Computed values

Formula & Symmetry & Case & Functional & Remark & Energy of formation [eV/atom] & lab value \\
\hline
HfZrTi2O8 & No. 12 & - & WC & doubtful: it includes the strain energy of another functional's geometry & -3.44 & - \\
InAl3B2N6 & No. 156 & - & PBE & - & -0.62 & - \\
Sc2PtNi2Si2 & No. 55 & - & PBE & - & -0.89 & - \\
BaPtSn & No. 187 & - & PET-MAD-S 1.6 (machine-learned potential) & - & -0.89 & - \\
Zr2CSi & No. 26 & - & PET-OMAD-S (machine-learned potential) & - & -0.58 & - \\
CdMgSSe & No. 156 & - & vdW-DF & - & -1.16 & - \\
HfZrGe2O8 & No. 21 & - & SevenNet-l3i5 (machine-learned potential) & - & -2.41 & - \\
TiNb2TaSi4 & No. 25 & - & PBE & - & -0.37 & - \\
TaMn2IrCo2 & No. 51 & - & PBE & - & -0.08 & - \\
Li2OsFeN6 & No. 148 & - & r²SCAN+rVV10 & doubtful: it includes the strain energy of another functional's geometry & 0.70 & - \\
AuCu9Sn2 & P3m1 & - & optB88-vdW & doubtful: it includes the strain energy of another functional's geometry & 0.24 & - \\
Hf3CN2 & C2/m & C2/m order with 44% unlike pairs & r2SCAN & - & -1.78 & - \\
NbReB4 & No. 187 & - & PBE & - & -0.37 & - \\
Mg2CdZn2O5 & No. 160 & - & PBE & - & -1.80 & - \\
Cu3PAs & No. 25 & - & PBEsol & - & 0.08 & - \\
LiNbO3-type MgTiO3 & No. 161 & - & SCAN & doubtful: it includes the strain energy of another functional's geometry & -3.32 & MgTiO3 (trigonal, R-3): formation enthalpy -1572.6 kJ/mol (298 K) \\
PbCd5Se6 & No. 156 & - & PW91 & doubtful: it includes the strain energy of another functional's geometry & -0.58 & - \\
Nb2CB & R-3m & - & LDA & - & -0.61 & - \\
Pb3Ti2SnO9 & No. 99 & - & rSCAN & doubtful: it includes the strain energy of another functional's geometry & -2.25 & - \\
oP10-CrB4 & - & - & revTPSS & - & -0.33 & - \\
moschelite (HgI) & I4/mmm & - & LDA & doubtful: it includes the strain energy of another functional's geometry & -0.47 & formation enthalpy -121.3 kJ/mol for Hg2I2 (298 K) \\
BiRuO3 & No. 161 & - & PBE & - & -0.90 & - \\
TaVO5 & P4/nmm & - & PBEsol & - & -2.66 & - \\
Pb2SSe & No. 156 & - & PBEsol+SOC & doubtful: it includes the strain energy of another functional's geometry & -0.33 & - \\